Simulation summary

Compound & Symmetry & Case & Method & Lattice thermal conductivity (a) [W/(m K)] & Lattice thermal conductivity (b) [W/(m K)] & Lattice thermal conductivity (c) [W/(m K)] \\
\hline
triclinic BaAl2SiS6 & P1 & evaluated at temperature T = 600 K & r2SCAN & 0.74 & 0.78 & 0.71 \\